Formula & System & Theory & Remark & Binding energy E$_{b}$ of the germanium 3d5/2 level with respect to the vacuum level of the surface without adsorbates (calibrated to one measured line) [eV] & Ge 3d5/2 core-level shift with respect to the substrate line [eV] \\
\hline
Ge(100)-p(2×2) (clean, buckled dimers) & surface Ge atom (bonded to 3 Ge, and to Pt of the adsorbate; 0.2 Å below the adsorbate-free surface's top heavy atom; one of 2 alike) beside intact adsorbed Pt(MeCp)Me3, adsorbate coverage of 0.78 per nm² & HSE06 ΔSCF on r²SCAN+rVV10 geometries & its lab check passed, but had no case like this; partly dissociated, with a bond stretched by over 18%; a 3p hole stands in for the 3d one; at best metastable, as a reacted form is lower & 33.24 & -0.59 \\